Computed values

PbV4O9 (space group P4/n)
functional: r2SCAN+U
net moment: 0.00 μB/atom

Pd9GaSn2 (space group #107), P in an interstitial position
functional: DFT (r2SCAN)
binding energy of one added P atom: -0.50 eV
volume that one added P atom takes up: 32.7 Å³
change of the cell's net moment with one P atom added: 0.00 μB

TaFe2B2 (112) (space group #139)
functional: DFT (r2SCAN)
remark: on (112), next to Fe and Ta
energy of H2's fragments side by side in r2SCAN: -1.83 eV

Nb3S5 (space group #1)
functional: DFT (r2SCAN)
shear modulus: 63 GPa
Young's modulus: 153 GPa

Au5Al4 (space group #71)
functional: DFT (r2SCAN)
shear modulus: 34 GPa
Young's modulus: 93 GPa

Hf2Zr2Co2In5 (space group P2/m), (001) surface, slab: large
functional: RPBE
adsorption energy of N by RPBE: -1.36 eV

Sc4Rh2In5 (space group P2/m)
functional: DFT (r2SCAN)
volume: 21.1 Å³/atom

Y3AlSe6 (space group Cmc21)
functional: r2SCAN+rVV10
energy of formation: -1.89 eV/atom

La2Pt3Si (space group #166)
functional: DFT (r2SCAN)
bulk modulus: 143 GPa

V4Mo3Al (space group #123), elements: metals
functional: DFT (PBEsol)
energy of the cheapest swap of two unlike atoms: -0.63 eV

Ta5Re3 (space group #123)
functional: r2SCAN+rVV10
volume: 16.5 Å³/atom

MnTaOF5·4H2O (space group #4)
functional: r2SCAN+U+rVV10
bulk modulus: 20 GPa

LaRuGe (space group #129), compare: mixture
functional: LDA against the same mixture relaxed again
energy in LDA above the mixture of its competing phases: -27 meV per atom

Mg7CdGe8As12P4 (space group #1)
functional: r2SCANh
volume: 23.9 Å³/atom

La3Mg7Ir4 (space group #12)
functional: DFT (r2SCAN)
energy of formation: -0.50 eV/atom

Fe3Co4Ge2 (space group #164)
functional: DFT (r2SCAN)
bulk modulus: 180 GPa